Simulation summary

initially bare monoclinic ZrO2(-111), after replacing 1.5 O per nm² by 2 F each, 1.33 nm² cell; r2SCAN+rVV10 (remark: from a provisional projection); mean F-Zr ICOHP for added F bonded to 1 Zr -4.51 eV; mean F-Zr bond order (ICOBI) for added F bonded to 1 Zr 0.52